Computed values

La4Cu3WO12 (P63/mmc) / r²SCAN+U / average volume per atom: 15 Å3/atom
BeTe (F-43m) / r²SCAN / average volume per atom: 23 Å3/atom